First-principles data

- monoclinic-phase (001) HfO2 on top of a-SiO2, O atom (bonded to 4 Hf at 2.11 to 2.36 Å; 2.3 Å from the defect's centre; 5.2 Å into the monoclinic HfO2 from the interface) at an O vacancy (charge +1; spin moment 1 μB; 5.9 Å into the monoclinic HfO2 from the interface) in a stack: PBEsol ΔSCF on HSE06 geometries (remark: atoms' shifts narrowly missed their lab check; one small model of the interface) initial-state part of the O 1s shift (relative to the same atom without the defect) 0.53 eV, final-state (screening) part of the O 1s shift (relative to the same atom without the defect) -0.10 eV
- dissociation of adsorbed HCOOH into adsorbed HCOO and H on F-precovered Ru(0001) (11.8 F atoms per nm²), surface cell area 1.02 nm²: optB88-vdW//rev-vdW-DF2 (remark: the same calculation in rev-vdW-DF2 missed its lab check on clean surfaces' barriers) activation barrier from the adsorbed reactant 1.82 eV, reverse activation barrier from the separately adsorbed products 0.72 eV, energy of the transition state relative to the gas-phase reactant 0.40 eV, energy of the transition state less that on the clean surface, both relative to the gas 0.94 eV
- cubic boron nitride (F-43m), N-vacancy-assisted migration of N-site F, path: the lowest for long-range travel, charge +3: DFT-PBEsol (remark: the pair may not be bound; a rival form or path lies close; not checked against measurements) migration volume (positive if pressure raises the barrier) 3.0 Å³, slope of the migration barrier with tensile biaxial strain in the (001) plane (minimum over orientations) -331 meV/%, slope of the migration barrier with tensile biaxial strain in the (001) plane (maximum over orientations) 81 meV/%, slope of the migration barrier with tensile strain under uniaxial stress along [110] (minimum over orientations) -338 meV/%, slope of the migration barrier with tensile strain under uniaxial stress along [110] (maximum over orientations) 74 meV/%
- Ti(N(CH3)2)3Cp adsorbed on Si-terminated C54-TiSi2(111) precovered with 17.6 Ti per nm², surface cell area 1.82 nm²: rev-vdW-DF2 (remark: this method missed its lab check on clean surfaces) formation energy (against Ti(N(CH3)2)3Cp(g)) -3.61 eV
- Zn at the Ir(111)/TaN(0001) coincidence interface with Ta-terminated WC-type TaN, one impurity atom per 1.02 nm², near-coincidence match of 16:13 surface cells, in-plane rotation 13.9°, misfit accommodated by straining TaN 2.7% and 2.7%: DFT (r2SCAN) (remark: not checked against measurements; an idealized interface, with no sites tried inside the TaN; the host has moments that may be an artifact; the conductor would break within itself first) free-surface segregation energy from a substitutional site in bulk Ir (negative if bound) (solute on the TaN fracture surface) -0.55 eV
- cubic dysprosium oxide (Ia-3), substitutional Ba on the Dy site, 8a site, CN = 6 (O), d_avg = 2.28 Å: hybrid DFT (HSE06) (remark: not checked against measurements) highest stable charge 1 e, lowest stable charge -1 e
- Se replacing one Si atom near the interface of the SiO2/Si(001) stack after H addition, 3.7 Å from interface 1 on the Si side: DFT (r2SCAN) (remark: one site in one model; not checked against measurements) binding energy (positive if bound) relative to interstitial H 7.1 Å into the Si (Fermi level at the VBM of Si) 1.35 eV, binding energy (positive if bound) relative to interstitial H 7.1 Å into the Si (Fermi level at mid-gap of Si) 1.76 eV, binding energy (positive if bound) relative to interstitial H 7.1 Å into the Si (Fermi level at the CBM of Si) 1.67 eV
- hydroxylated β-Ga2O3(010), with 5.8 terminal OH and 5.8 bridging OH per nm², N atom (in H3N2; bonded to 2 H and N; accepting an H bond from O, donating an H bond to O) of the adsorbed product of the step OH* + N2H4 → NHNH2* + H2O, coverage 0.73 per nm²: HSE06 ΔSCF on r2SCAN+rVV10 geometries (remark: its lab check passed, but had no case like this; the product may have lower forms) core-level N 1s binding energy (from the vacuum level of the adsorbate-free surface, calibrated to one measured line) 404.77 eV
- Ta(CH3)3Cl2 on Al-terminated Al3Ta(110) with 7.2 Cl atoms per nm² preadsorbed, surface cell area 1.4 nm²: r2SCAN+rVV10//rev-vdW-DF2 (remark: the same calculation in rev-vdW-DF2 missed its lab check on clean surfaces; the surface itself rearranges; the layer rearranges into a lower form than its reference; the layer has a lower arrangement that the search missed; may include a further rebuilding of the surface) adsorption energy (negative if bound) -0.83 eV, change in adsorption energy from the clean surface (positive if weaker) -0.27 eV
- a-SiO2 on a-InGaZnO4 (model 2), O atom (bonded to 1 Zn at 1.91 Å and 2 In at 2.10 to 2.23 Å; 2.7 Å from the defect's centre; 1.5 Å into the amorphous InGaZnO4 from the interface) at Cu on Ga's site with added H (charge 0; spin moment 1 μB; 3.6 Å into the amorphous InGaZnO4 from the interface) in a stack: HSE06 ΔSCF (remark: atoms' shifts narrowly missed their lab check; one small model of the interface; the mean of any spin-split line; a lower structure may be missing) core-level O 1s binding-energy shift (relative to the mean line inside the amorphous InGaZnO4 without the defect) -0.51 eV
- indium zinc oxide (amorphous, 1 In per 2 Zn), O atom (bonded to 4 Zn; 3.60 Å from the defect) at interstitial H (charge -1; as a hydroxyl; nearest metals In at 2.4 Å, Zn at 2.5 Å, Zn at 2.5 Å, In at 2.6 Å and Zn at 3.4 Å): HSE06 on r2SCAN geometries (remark: such values missed their lab check; a learned potential made the glass; it may ionize in a larger cell; metals trap two of the electrons, and in HSE06 such forms are almost never as stable as charge +1) quadrupole coupling C_Q of ¹⁷O 2.77 MHz
- reaction chd* → cyclo[CH2CHCHCHCHCH]* + H* on Ir(111) precovered with 2.5 Me-amd per nm², 1.61 nm² cell, Me-amd: N,N'-dimethylacetamidinate, chd: 1,3-cyclohexadiene: rev-vdW-DF2 (remark: this method missed its lab check on clean surfaces' barriers) activation barrier from the adsorbed reactant 0.73 eV
- hexacoordinate site on the (100) face of ScF3, reaction ScI3* → Sc vacancy + ScI3(g) at a top Sc atom (originally bonded to 6 F), 1.62 nm² surface cell: ωB97M-V//r2SCAN+rVV10 (remark: not checked against measurements; a state may be metastable; includes a rearrangement of the surface; the vacancy's form may be peculiar to r2SCAN+rVV10) desorption energy of the etch product 4.37 eV
- rearranged form of amorphous HfO2 with F, then modified (O replaced by 2 F: 3.3 per nm²), recoil ejection of HfF from the surface, one trajectory at 0 K in a 1.19 nm² cell, HfF recoiling as a unit along the outward normal with 15.9 eV, with 6 Hf-F bonds to the surface and Hf 1.82 Å under the highest atom, departing fragment: kicked atoms with clinging ligands, less any broken away: r2SCAN molecular dynamics (remark: may be off, as the trajectory didn't conserve energy well; a learned potential made the glass) kinetic energy of the departing fragment along the normal (at 14.51 fs) 14.32 eV, kinetic energy of the departing fragment along the normal (at 26.91 fs) 11.49 eV, kinetic energy of the departing fragment along the normal (at 43.34 fs) 7.56 eV, kinetic energy of the departing fragment along the normal (at 65.4 fs) 4.61 eV, kinetic energy of the departing fragment along the normal (at 89.78 fs) 4.09 eV, kinetic energy of the departing fragment along the normal (at 115.8 fs) 3.39 eV
- hydroxylated α-Al2O3(0001), with 15.3 bridging OH per nm², band of the O-H stretch of weakly hydrogen-bonded OH bonded to two Al (2 modes per cell) at the reacting site after the step O-H* + HfCl4 → O-HfCl3* + HCl, 1.4 nm² cell: DFT-PBEsol (remark: not checked against measurements; the product may have lower forms; rough, from few k-points) infrared intensity (per cell, summed over both in-plane directions) 310 km/mol
- tetragonal ordered Mg0.5Zn0.5Se (P-4m2), Co interstitial, chemically ordered alloy: r2SCAN+rVV10 with HSE06 band edges (remark: a lower state may be missing) zero phonon line (electron capture at charge +2) 2.04 eV, relaxation energy (electron capture at charge +2) 0.70 eV, mean phonon energy (electron capture at charge +2) 17 meV, lower bound on the Huang Rhys factor (electron capture at charge +2) 40.4, classical barrier to nonradiative capture (electron capture at charge +2) 0.65 eV, emission width at 300 K (electron capture at charge +2) 0.46 eV